Formula, Symmetry, Method, Result
K2RuSe2, "Immm, No. 71", r2SCAN, calculated lowest direct bandgap 0.45 eV
K2FeTiSe4, "P2/c, No. 13", r2SCAN, calculated lowest direct bandgap 0.39 eV
Sr2LuTaO6, "Fm-3m, No. 225", r²SCANh, calculated lowest direct bandgap 4.96 eV; crystal density 7.41 g/cc; energy relative to the most stable decomposition products 50 meV per atom
CsRbTl2F4, I4/mmm, HSE06, calculated lowest direct bandgap 3.71 eV
Cs3NiO2(O2)2, "P-1, No. 2", r²SCAN+U, calculated lowest direct bandgap 0.60 eV
ordered Hf0.5Zr0.5I3, "Pmm2, No. 25", HSE06, calculated lowest direct bandgap 0.39 eV
NaSe, Amm2, HSE06, calculated lowest direct bandgap 1.69 eV
KAgS, P63/mmc, HSE06, calculated lowest direct bandgap 1.44 eV